First-principles data

Crystal, Space group, Functional, Remark, Maximum zone-center phonon frequency (no LO-TO splitting) [cm^-1]
Mg7Se5Te2, R3m, PET-OMAD-S (machine-learned potential), without LO-TO splitting, 314
IrCoSi, P4/nmm, MACE-MPA-0 (machine-learned potential), without LO-TO splitting, 368